| formula | case | functional | remark | result |
|---|---|---|---|---|
| reaction Rh(acac)(cod)* → Rh(CH3C(O)CHC(CH2)O)(cod)* + H* on Rh(111) | acac: acetylacetonate, cod: 1,5-cyclooctadiene | r2SCAN+rVV10//rev-vdW-DF2 | this method puts whole depositions too far uphill; the slab's lower magnetic state isn't used | reaction energy E$_{rxn}$, non-interacting separate adsorbates -0.43 eV |
| surface reaction CH$_3$C(N)CH$_2$O* + O* ⟶ CH$_3$C(N)CHO* + OH* on the Cu(111) slab | - | optB88-vdW//rev-vdW-DF2 | not checked against measurements | reaction energy E$_{rxn}$, non-interacting separate adsorbates -0.39 eV |
| decomposition of adsorbed CCHCCHCO to adsorbed CHCCHC and adsorbed CO on the Ni(111) surface | - | r2SCAN+rVV10//rev-vdW-DF2 | not checked against measurements | reaction energy E$_{rxn}$, non-interacting separate adsorbates -0.50 eV |
| Si(111), with one Cl on each top Si atom | etch step (*Si)2SiCl2 + H(g) → (*Si)SiHCl2 + *Si• (H• breaking the Si-Si back bond; once the site has reacted with 1 Cl2), 1.15 nm² cell | RPBE//r2SCAN+rVV10 | not checked against measurements; an adsorbed atom starts beneath the surface; includes the strain of a crowded layer; other bonds change too | reaction energy ΔE$_r$ from the isolated reactants to the product -2.33 eV |
| surface reaction CH$_3$CC(a) → CH$_2$CC(a) + H(a) on the N termination of ε-TaN(10$\bar{1}$1) | - | r2SCAN+rVV10//rev-vdW-DF2 | not checked against measurements | reaction energy E$_{rxn}$, non-interacting separate adsorbates -0.80 eV |
| the reaction CH2OH* → HCHO* + H* on Si-terminated IrSi(011) (axes b < a < c) | - | r2SCAN+rVV10//rev-vdW-DF2 | not checked against measurements | reaction energy E$_{rxn}$, non-interacting separate adsorbates -0.78 eV |
| bare NiSi(010), in the setting Pnma, whose b is the shortest axis | reaction SiMe3(NMe2) → C5H14NSi* + H* (by C-H scission; SiMe3(NMe2) = (dimethylamino)trimethylsilane), 1.13 nm² cell | RPBE//r2SCAN+rVV10 | not checked against measurements; the slab has a lower form | reaction energy before product desorption, relative to the separated reactants, with the surface annealed 0.93 eV |
| CHCC* → CH* + C2* reaction on nickel-terminated δ-Ni$_2$Si(100) (axes b < a < c) | - | r2SCAN+rVV10//rev-vdW-DF2 | not checked against measurements | reaction energy E$_{rxn}$, non-interacting separate adsorbates 0.44 eV |